Computed values

| Formula | Space group | Case | Method | Calculated energy gap [eV] |
|---|---|---|---|---|
| Zn3CdSe3Te | Pmm2, no. 25 | +2.4% uniaxial strain along [010], other dimensions held | revTPSS | 0.87 |
| Ba4Sb2O | I4mm, no. 107 | - | HSE06 hybrid DFT | 1.19 |